Within r2SCAN meta-GGA, BaLaO8Y4 (Pmc21) is found to have a shear modulus μ of 65 GPa and a tensile modulus of 165 GPa.
BiNa3Se4 (I-43m) was studied in r2SCAN+rVV10, where its mean atomic volume equals 25.9 Å³ per atom.
The (331) surface of TaFeRuAl (F-43m) (no spin) was studied in r2SCAN meta-GGA (remark: may be polar), where its E_surf equals 3.38 J m-2.
Within HSE06 hybrid DFT, AlCuMg2Te4 (I-4) is found to have a theoretical minimum direct energy gap of 2.57 eV.
Within HSE06 hybrid DFT, GeNaS2 (P-1) is found to have a theoretical minimum direct energy gap of 2.88 eV and a ρ_calc of 2.62 g/cm^3.
Mg32MoO40V7 (P4/m) was studied in r2SCAN+U, where its mean atomic volume equals 9.5 Å³ per atom.
P24PbSi6Sn5Zn12 (C2) was studied in r2SCANh, where its theoretical band gap equals 1.72 eV.
tetragonal magnesium fluoride (101) was studied in r2SCAN meta-GGA, where its E_surf equals 0.90 J m-2.